Computed values

substitutional Sn at the In site with added H near the interface between amorphous Al<sub>2</sub>O<sub>3</sub> and bixbyite In<sub>2</sub>O<sub>3</sub>(001), 0.9 Å from interface 1, on the bixbyite In<sub>2</sub>O<sub>3</sub> side; hybrid DFT (HSE06) (remark: one site in one model; one charge is only metastable; this method missed its lab check); ε(+2/0) relative to the valence band maximum of bixbyite In<sub>2</sub>O<sub>3</sub> 3.35 eV